Simulation summary

## breaking of the Mo-O bond in a cluster model of MoO<sub>3</sub>, MoO<sub>2</sub>(OH)-OMoO<sub>2</sub>OH, on reaction with HF<sub>2</sub>⁻ in the aqueous phase, microsolvated by 3 additional H2O, etchant at 1 M, associative route (new group binds the metal first), not the lowest identified
ωB97M-V/SMD//B3LYP-D4 results
remark: this method missed its lab check; the metal has fewer neighbors than in many solids, so may react far more easily than its film; the metal may hold too few waters; ωB97M-V's barriers on metals are below measured ones; forms with a further bridge, which can be much lower, were left out
Δ‡G at 25 °C (greatest increase from the reactants or any preceding local minimum): 26.0 kJ/mol

## reaction in water in which HF and H<sub>3</sub>O⁺ jointly split the Ti–N bond of a TiF<sub>3</sub>-NHTi(OH)<sub>3</sub> cluster mimicking an oxidized titanium nitride surface, 3 additional explicit water molecules, 1 M pre-associated etchant, alternative to the lowest pathway found, incoming group binds to the metal first
ωB97M-V/C-PCM//B3LYP-D4 results
remark: this method missed its lab check; the metal has fewer neighbors than in many solids, so may react far more easily than its film; the metal may hold too few waters; ωB97M-V's barriers on metals are below measured ones; forms with a further bridge, which can be much lower, were left out
Δ‡G at 25 °C (greatest increase from the reactants or any preceding local minimum): 34.7 kJ/mol

## Sc–O bond cleavage in ScCl<sub>2</sub>(H<sub>2</sub>O)-OSc(OH)<sub>2</sub>(H<sub>2</sub>O) (a cluster model of Sc<sub>2</sub>O<sub>3</sub>) by H<sub>2</sub>O<sub>2</sub> in aqueous solution with the reagent's O–O bond left intact, 3 extra explicit H2O, [etchant] = 1 M, incoming ligand coordinates to the metal first
ωB97M-V/SMD//B3LYP-D4 results
remark: this method missed its lab check; the metal has fewer neighbors than in many solids, so may react far more easily than its film; the metal may hold too few waters; ωB97M-V's barriers on metals are below measured ones; forms with a further bridge, which can be much lower, were left out
Δ‡G at 25 °C (greatest increase from the reactants or any preceding local minimum): 54.0 kJ/mol
log10 of the Eyring rate constant per bond (s⁻¹) at 25 °C and 1 M etchant: 3.3

## Si-H bond oxidation by H<sub>2</sub>O<sub>2</sub> together with HCl in water, with the Si(OSiH<sub>3</sub>)<sub>2</sub>(SiH<sub>3</sub>)-H cluster representing silicon's native oxide, 3 extra explicit H2O, preassociated etchant at 1 mol/L, concerted oxidation
ωB97M-V/SMD//B3LYP-D4 results
remark: this method missed its lab check
Δ‡G at 25 °C (greatest increase from the reactants or any preceding local minimum): 126.1 kJ/mol
common logarithm of the transition-state theory (TST) rate per bond per second with 1 molar pre-associated etchant at 25 °C: -9.3

## the aqueous cleavage of the W-O bond of WO2(OH)-OWO2OH (a cluster model of WO3) by H3PO4, no further explicit waters, etchant at 1 mol/L, an alternative to the lowest path found, a path on which the metal first binds the new group
LC-ωPBE-D3(BJ)/SMD//B3LYP-D4 results
remark: this method missed its lab check; the metal has fewer neighbors than in many solids, so may react far more easily than its film; the metal may hold too few waters; ωB97M-V's barriers on metals are below measured ones; forms with a further bridge, which can be much lower, were left out
Δ‡G at 25 °C (greatest increase from the reactants or any preceding local minimum): 37.0 kJ/mol

## Si–Ge bond oxidation reaction between Si(GeH<sub>3</sub>)<sub>2</sub>(OH)-GeH<sub>3</sub> (cluster representation of SiGe) and the aqueous H<sub>2</sub>O<sub>2</sub>/NH<sub>3</sub> system, 3 extra waters included explicitly, relative to the preassociated etchant at 1 M, multistep oxidation path
LC-ωPBE-D3(BJ)/SMD//B3LYP-D4 results
remark: this method missed its lab check; ωB97M-V's barriers for Ge and SiGe are far above those from measured etch rates
Δ‡G at 25 °C (greatest increase from the reactants or any preceding local minimum): 83.2 kJ/mol
common logarithm of the transition-state theory (TST) rate per bond per second with 1 molar pre-associated etchant at 25 °C: -1.8

## the aqueous oxidation of the Si-Si bond of Si(SiH3)2F-SiH3 (a cluster model of silicon) by peracetic acid with HF, 3 further explicit waters, etchant at 1 mol/L, its parts already together, multistep oxidation
LC-ωPBE-D3(BJ)/SMD//B3LYP-D4 results
remark: this method missed its lab check
Δ‡G at 25 °C (greatest increase from the reactants or any preceding local minimum): 99.7 kJ/mol
common logarithm of the transition-state theory (TST) rate per bond per second with 1 molar pre-associated etchant at 25 °C: -4.7

## the aqueous oxidation of the Si-H bond of SiH2(NH2)-H (a cluster model of hydrogen-rich nitride or polysilazane) by HO2⁻, 3 further explicit waters, etchant at 1 mol/L, multistep oxidation
ωB97M-V/SMD//B3LYP-D4 results
remark: this method missed its lab check; probably overstates the barrier, as another protonated group would leave first; probably too high, as this functional overestimates saddles with a long O-O bond
Δ‡G at 25 °C (greatest increase from the reactants or any preceding local minimum): 73.8 kJ/mol
log10 of the Eyring rate constant per bond (s⁻¹) at 25 °C and 1 M etchant: -0.1
base-10 logarithm of the second-order rate constant per bond in L/(mol·s) from the Eyring equation at 25 °C and infinite dilution: 3.7

## hydrolytic cleavage of Si(OH)F<sub>2</sub>-CH<sub>3</sub> (model cluster for low-k SiOCH) at its Si–C bond with the aid of NH<sub>3</sub> in aqueous medium, with 3 extra explicit water molecules and 1 M etchant, via an associative route
DLPNO-CCSD(T)/CBS//B3LYP-D4 plus ωB97M-V/SMD solvation results
remark: this method missed its lab check
Δ‡G at 25 °C (greatest increase from the reactants or any preceding local minimum): 158.9 kJ/mol
log10 of the Eyring rate constant per bond (s⁻¹) at 25 °C and 1 M etchant: -15.0

## Si–O bond cleavage by aqueous HF<sub>2</sub>⁻ in the low-k organosilicate cluster model Si(CH<sub>3</sub>)(OH)<sub>2</sub>-OSiH<sub>3</sub>, no further explicit waters, etchant at 1 mol/L, associative path
LC-ωPBE-D3(BJ)/SMD//B3LYP-D4 results
remark: this method missed its lab check; with so few waters the barrier may be far off
Δ‡G at 25 °C (greatest increase from the reactants or any preceding local minimum): 48.6 kJ/mol
log10 of the Eyring rate constant per bond (s⁻¹) at 25 °C and 1 M etchant: 4.3

## SiF<sub>3</sub>-CH<sub>2</sub>Cl cluster (modelling a low-k film, as deposited or after a plasma) undergoing Si-C bond cleavage by F⁻ in water, with 3 extra explicit water molecules and 1 M etchant, via an associative route
DLPNO-CCSD(T)/CBS//B3LYP-D4 plus ωB97M-V/SMD solvation results
remark: this method missed its lab check
Δ‡G at 25 °C (greatest increase from the reactants or any preceding local minimum): 122.6 kJ/mol
log10 of the Eyring rate constant per bond (s⁻¹) at 25 °C and 1 M etchant: -8.7

## reaction of the F⁻ anion with Sn(OH)<sub>3</sub>–OSn(OH)<sub>3</sub> (model compound for SnO<sub>2</sub>) that cleaves the Sn–O linkage in water, microsolvated by 2 additional H2O, etchant at 1 M, associative route (new group binds the metal first), not the lowest identified
r2SCAN-D4/SMD//B3LYP-D4 results
remark: this method missed its lab check; the metal has fewer neighbors than in many solids, so may react far more easily than its film; the metal may hold too few waters; ωB97M-V's barriers on metals are below measured ones; forms with a further bridge, which can be much lower, were left out
Δ‡G at 25 °C (greatest increase from the reactants or any preceding local minimum): 44.4 kJ/mol